## Ge(111), with one H on each top Ge atom, etch step (*Ge)2GeF2 → the surface without it + GeF2(g) (GeF2 leaving; once the site has reacted with 1 HF), 1.25 nm² cell
r2SCAN+rVV10 results
remark: the saddle covers only part of the step; the saddle may be that of another motion
Ge-Ge distance at the transition state (a bond that the reaction breaks, shorter of two): 2.97 Å
Ge-Ge distance at the transition state (a bond that the reaction breaks, longer of two): 3.61 Å